Computed values

formula	symmetry	case	method	remark	binding-energy shift of the Ge 2p photoemission peak from its position in the defect-free material [eV]	initial-state contribution to the Ge 2p core-level shift relative to the perfect crystal [eV]	final-state relaxation contribution to the Ge 2p BE shift from the perfect-lattice value [eV]
germanium-I	-	substitutional silicon adjacent to substitutional tin, at the measured lattice, charge 0, atom: Ge with 3 Ge at 2.44 Å and 1 Sn at 2.58 Å, 2.6 Å from the defect	r2SCAN ΔSCF	such values missed their lab check; one k-point can split like atoms by about 0.3 eV	-0.11	-0.08	-0.03
zinc blende Si0.5Ge0.5	F-43m	hydrogen interstitial, an ordered alloy, charge -1, atom: Ge with 4 Si at 2.42 to 2.63 Å, 4.2 Å from the defect	r2SCAN ΔSCF	such values missed their lab check; one k-point can split like atoms by about 0.3 eV	-0.75	-0.69	-0.06